1. 4-layer GaS slab in the AbbA/CaaC/AbbA/BaaB stacking order, sites lettered from the bottom, anions in capitals: optB86b-vdW (remark: not checked against measurements) spacing between the facing atomic planes of layers 1 and 2 (from the bottom) 3.126 Å, spacing between the facing atomic planes of layers 2 and 3 (from the bottom) 3.121 Å, spacing between the facing atomic planes of layers 3 and 4 (from the bottom) 3.158 Å
2. amorphous InZnO_x (In/Zn = 1/5), Zn atom (bonded to 4 O at 1.88 to 2.17 Å) (the higher in coupling of 2 such), defect-free, quenched sample 4: LAK on r2SCAN geometries (remark: such values missed their lab check; a learned potential made the glass) quadrupole coupling C_Q of ⁶⁷Zn 42.0 MHz
3. shorted capacitor of wurtzite Al0.67Sc0.33N (0001) on Ti-ended TiN(111) and under W(110), 8 cation planes thick, ordered alloy with zigzag chains of the rarer cation, rock-salt TiN and bcc W strained to fit the film, abrupt single-domain model: r2SCAN+rVV10 (remark: not checked against measurements) lower principal strain of the bottom electrode to fit the film (positive if tensile) -5.6 %, higher principal strain of the bottom electrode to fit the film (positive if tensile) -5.1 %, lower principal strain of the top electrode to fit the film (positive if tensile) -4.7 %, higher principal strain of the top electrode to fit the film (positive if tensile) 3.2 %
4. amorphous SiO2 with 4.1 OH per nm², reaction O-H* + O-Cu(hfac)* → (O)2Cu* + Hhfac (later ligand exchange; following O-H* + Cu(hfac)2 → O-Cu(hfac)* + Hhfac; the grafted Cu is bonded to one O and one OH of the surface), 1.45 nm² cell: rev-vdW-DF2//r2SCAN+rVV10 (remark: not checked against measurements; may be largely strain; one patch of a glass that a learned potential made) reaction energy (to the separated products) 1.64 eV, reaction energy (to the adsorbed products, before desorption) 0.95 eV, desorption energy of the gaseous product 0.70 eV
5. pristine rhodium (111) substrate, Al atom (bonded to N, and to 3 Rh of the surface) of intact adsorbed AlH3(NMe3), coverage 1.01 per nm²: PBEsol ΔSCF on r2SCAN+rVV10 geometries (remark: its lab check passed, but had no case like this; partly dissociated, with a bond stretched by over 18%; its calibration, in a metal, may not carry over) core-level Al 2p3/2 binding energy (from the Fermi level, calibrated to one measured line) 73.23 eV
6. hexagonal gallium mononitride, tin incorporated on the gallium sublattice next to manganese incorporated on the gallium sublattice, charge +1, spin 2, about C1 symmetry, nucleus: Ga with 4 N at 1.94 to 1.95 Å, 3.18 Å from the atom with the most spin: PBEsol on HSE06 geometries net spin on the atom (in its Voronoi cell) 0.014 electrons
7. In2O3 (Ia-3) with F on 1.04% of the O sites (4.8×10²⁰ cm⁻³), periodic array of neutral dopants, at the undoped r2SCAN lattice, no spin-orbit coupling: LAK on r2SCAN geometries (remark: not checked against measurements) band velocity relative to the undoped band's (corrected for the array's band folding, at the Fermi surface) 1, spectral weight kept by the unfolded band (at the Fermi surface) 99 %, share of the band on F (at the Fermi surface) 0.3 %, share of the band on the replaced atom before doping (at the Fermi surface) 0.4 %
8. dissociation of adsorbed HCOOH into adsorbed HCOO and H on CO-precovered Ir(111) (7.8 CO per nm²), 1.03 nm² cell: r2SCAN+rVV10//rev-vdW-DF2 (remark: the same calculation in rev-vdW-DF2 missed its lab check on clean surfaces' barriers; the layer rearranges into a higher form than its reference, and a lower one may exist) activation barrier from the adsorbed reactant 0.48 eV, reverse activation barrier from the separately adsorbed products 1.16 eV, energy of the transition state less that on the clean surface, both relative to the gas 0.24 eV
9. sapphire (aluminum(III) oxide), yttrium incorporated on the aluminum sublattice next to carbon incorporated on the aluminum sublattice, charge -1, C1 symmetry, local vibrational mode: the highest of 2 found about its light atoms: HSE06 at r2SCAN's lattice (remark: its lab check passed, but had no case like this; the structure may be metastable in r2SCAN) harmonic wavenumber 1043 cm-1
10. the reaction C2H2* → 2 CH* on Al/Co-terminated CoAl(110) precovered with 4.4 AlCl per nm², 0.91 nm² cell: harmonic transition-state theory on r2SCAN+rVV10//rev-vdW-DF2 (remark: the same calculation in rev-vdW-DF2 missed its lab check on clean surfaces' barriers; the barrier may be too high, as the path starts above the reactants' lowest state; the slab's lower magnetic state isn't used) log10 of the forward rate constant in s⁻¹ (200 °C) -6.0, log10 of the forward rate constant in s⁻¹ (300 °C) -2.7, log10 of the forward rate constant in s⁻¹ (400 °C) -0.3, log10 of the backward rate constant in s⁻¹ (300 °C, per site at unit coverages) 0.4
11. pristine aluminum (111) substrate, surface Al atom (bonded to H and 9 Al; level with the adsorbate-free surface's top heavy atom) beside the adsorbed product of the step OMe* → H2C=O* + H* (earlier: OMe is adsorbed alone), coverage 0.91 per nm²: r2SCAN ΔSCF on r2SCAN+rVV10 geometries (remark: its lab check passed, but had no case like this; the product may have lower forms) core-level Al 2p3/2 binding energy (from the Fermi level, calibrated to one measured line) 72.76 eV, core-level Al 2p3/2 binding-energy shift (relative to the substrate's own line) 0.11 eV, initial-state part of the Al 2p3/2 shift (relative to the substrate's own line) 0.17 eV, final-state (screening) part of the Al 2p3/2 shift (relative to the substrate's own line) -0.06 eV
12. 2H-aluminium nitride, rhenium incorporated on the aluminum sublattice, net spin 5 μB at charge -1 and 4 μB at charge -2, in a metastable form at charge -2: DD-r2SCAN (remark: such values missed their lab check) emission width at 0 K (hole capture at charge -2) 0.44 eV
13. a-In–Ga–Zn–O with cation ratio In:Ga:Zn = 1:1:2, O atom (of those within 4 Å) whose 1s level changes most at an O vacancy holding one H (charge -1; with two electrons trapped on metals): LAK ΔSCF on r2SCAN geometries (remark: not checked against measurements; a learned potential made the glass; without the cell's charged background, about 0.2 eV higher per unit of positive charge; most sites may ionize in a larger cell; some sites include a lasting rearrangement of the glass; most sites are probably less stable than at charge +1) core-level O 1s binding-energy shift (relative to its element's mean in the defect-free film, mean over 29 sites) -0.31 eV, core-level O 1s binding-energy shift (relative to its element's mean in the defect-free film, lowest of 29 sites) -1.41 eV, core-level O 1s binding-energy shift (relative to its element's mean in the defect-free film, highest of 29 sites) 0.90 eV, core-level O 1s binding-energy shift (relative to its element's mean in the defect-free film, mean over the 3 sites where it's bonded to 1 Ga and 2 Zn) 0.14 eV, core-level O 1s binding-energy shift (relative to its element's mean in the defect-free film, mean over the 3 sites where it's bonded to 1 Ga and 3 Zn) 0.50 eV, core-level O 1s binding-energy shift (relative to its element's mean in the defect-free film, mean over the 3 sites where it's bonded to 1 In, 1 Ga and 2 Zn) 0.14 eV
14. clean Ge(001)-(2×1) surface, reaction SnH4(g) → SnH3* + H* (dissociative adsorption; SnH3 goes to the Ge atom and H to the Sn atom) at neighbouring atoms of two dimers in one row (bare Ge and bare Sn), 2.56 nm² cell: RPBE//r2SCAN+rVV10 (remark: not checked against measurements) adsorption energy before reaction (negative if bound) -0.01 eV, reaction energy (from the separated reactants to the product) 0.75 eV, reaction energy (from the separated reactants to the product, at the best site found) -0.63 eV
15. Al(CH3)Cl2 on θ-CuAl2(101), Al/Cu termination: detailed balance with unit sticking on RPBE//rev-vdW-DF2 (remark: the same calculation in rev-vdW-DF2 missed its lab check on binding energies) log10 of the desorption rate constant in s⁻¹ (200 °C) 11.6, log10 of the desorption rate constant in s⁻¹ (300 °C) 12.4, log10 of the desorption rate constant in s⁻¹ (400 °C) 13.0
16. cubic Ru (elemental ruthenium) (Fm-3m, cubic), in tension along [210], other stresses relaxed: PBEsol true tensile stress (at 1% tensile strain) 4.28 GPa, true tensile stress (at 2.5% tensile strain) 10.3 GPa, true tensile stress (at 5% tensile strain) 19.8 GPa